Calculated properties

HSE06-D3(BJ)//r2SCAN+rVV10 run on amorphous SiO2 with 4.1 OH per nm², reaction (O)2SiH(NMe2)* + H2O → (O)2SiH(OH)* + HNMe2 (co-reactant's ligand exchange; following O-H* + SiH(NMe2)3 → O-SiH(NMe2)2* + HNMe2 and then O-H* + O-SiH(NMe2)2* → (O)2SiH(NMe2)* + HNMe2; the grafted Si is bonded to two O of the surface), 1.45 nm² cell (remark: one patch of a glass that a learned potential made) finished: lowest unoccupied orbital energy of the slab on the vacuum scale after the step, once any gaseous product has left = -1.88 eV
HSE06-D3(BJ)//r2SCAN+rVV10 run on Si(100)-(2×1), with one H on each dimer atom, etch step (*Si)2(*SiH)Si• + SF6(g) → (*Si)2(*SiH)SiF + SF5(g) (the dangling bond taking F from SF6), 1.18 nm² cell (remark: its k-points omit Γ, so the gap may be too wide) finished: lowest unoccupied orbital energy ε_LUMO of the slab relative to E_vac (post-step, any volatile product removed) = -3.61 eV